First-principles data

crystal & space group & system & theory & remark & formation energy [eV] \\
\hline
Y2CuAl7 & P4mm & neutral Al vacancy (site 1 of 5), 30-atom cell, from the pure elements & DFT-PBEsol & - & 0.63 \\
GaZn$_2$Sc$_3$ & P$\bar{3}$m1 & neutral Zn$_{\mathrm{Ga}}$ defect, 36-atom cell, from the pure elements & DFT (r2SCAN) & - & 0.62 \\
In5Ga3P6Sb2 & Fmm2 & neutral Cu interstitial, 32-atom cell, from the pure elements & hybrid DFT (HSE06) & doubtful: it includes the strain energy of another functional's geometry & 1.88 \\
CdZnSe2 & I-42d & neutral Zn-on-Cd antisite, 32-atom cell, from the pure elements & DFT (LDA) & - & -0.19 \\
CdZn3STe3 & Pm & neutral Cd vacancy (next to 1 S and 3 Te), 32-atom cell, from the pure elements & DFT (LDA) & doubtful: it includes the strain energy of another functional's geometry & 2.37 \\
Ni$_{11}$YSi & C2/m & neutral V$_{\mathrm{Ni}}$ defect (next to 8 Ni and 2 Si), 26-atom cell, from the pure elements & SOGGA & doubtful: it includes the strain energy of another functional's geometry & 1.66 \\
Al$_2$CuPt$_2$ & P4/mbm & neutral V$_{\mathrm{Cu}}$ defect, 30-atom cell, from the pure elements & DFT (r2SCAN) & - & 0.26 \\
Zn$_2$MgS$_3$ & I$\bar{4}$m2 & neutral V$_{\mathrm{Mg}}$ defect, 30-atom cell, from the pure elements & hybrid DFT (HSE06) & doubtful: it includes the strain energy of another functional's geometry & 6.48 \\